DFT results

PET-OMat-S (machine-learned potential) run on Hf₂NbBi (P4/mmm, No. 123), lattice fixed to that of Hf₂NbSb finished: wavenumber of the lowest-lying optical phonon at the Brillouin zone centre (negative if imaginary) = 96.98 1/cm
HSE06 run on Ca2Y2AgAuTe6 (Amm2) finished: theoretical energy band gap = 1.32 eV